DFT results

Within r²SCAN, AlAs(001) with a MoPt2Si3 overlayer is found to have an interface energy of 0.84 J/m². Within r²SCAN, Ge(110) with a Sc overlayer is found to have an interface energy of -3.04 J/m². Within r²SCAN, SiGe(110) with a VB2 overlayer is found to have an interface energy of 1.57 J/m². Within r²SCAN, TiAl on O-terminated diamond(111) is found to have an interface energy of -6.20 J/m². W2B on CdTe(001) was studied in r²SCAN, where its interface energy equals 1.69 J/m². Cd2SeTe(110) with a TiAl overlayer was studied in r²SCAN, where its interface energy equals 0.56 J/m². TiB2 on InGaAs2(110) was studied in r²SCAN, where its interface energy equals 2.37 J/m². Within r²SCAN, O-terminated diamond(111) with a Ni2Ga3 overlayer is found to have an interface energy of -2.91 J/m². Within r²SCAN, Ge(001) with a RhPb2 overlayer is found to have an interface energy of 0.18 J/m². N-terminated diamond(111) with a TiCu2Al overlayer was studied in r²SCAN, where its interface energy equals 2.16 J/m². Within r²SCAN, GaN(0001) with a ScGa2 overlayer is found to have an interface energy of 0.32 J/m². Hf2Si on Si(111), with segregated Ga was studied in r²SCAN, where its interface energy equals 0.89 J/m². Within r²SCAN, ZnO(0001) with a ZrRuSi overlayer is found to have an interface energy of -2.19 J/m². Within r²SCAN, RhSi on AlGaN2(000-1) is found to have an interface energy of 1.85 J/m². ZnS(001) with an YB12 overlayer was studied in r²SCAN, where its interface energy equals 1.40 J/m². diamond(110) with a PtTe2 overlayer was studied in r²SCAN, where its interface energy equals 3.71 J/m².